Within rVV10, a 2D form of ordered W0.5Mo0.5Se2 (#51) (1L) is found to have an energy of cleavage of 0.46 J/m2.

A 2D form of Ga4S2SeTe (#8) (1L) was studied in r²SCAN+D3(BJ), where its energy of cleavage equals 0.26 J/m2.